DFT results

At the r2SCAN+rVV10//rev-vdW-DF2 level, SiH(CH<sub>3</sub>)<sub>3</sub>(ads) on Si-precovered Ir(111) with an Si areal density of 7.8 × 10^14 cm⁻² (A = 1.03 nm²) (remark: the same calculation in rev-vdW-DF2 missed its lab check on clean surfaces; it may split as it lands) shows a coverage-induced change in adsorption energy from the clean surface (positive if weaker) of 0.13 eV.